Computed values

MS-B86bl gives Pb2AgAu2Ni3 (Amm2) (remark: doubtful: it includes the strain energy of another functional's geometry) an E_form of 0.2 eV per atom. LDA gives Ta4Cr2C3 (P3m1) (remark: doubtful: it includes the strain energy of another functional's geometry) an E_form of -0.4 eV per atom. PBEsol predicts that In5IrFe4 (P4/mmm) has an E_form of 0.2 eV per atom. vdW-DF-cx gives AuSnSb (F-43m) an E_form of 0.0 eV per atom.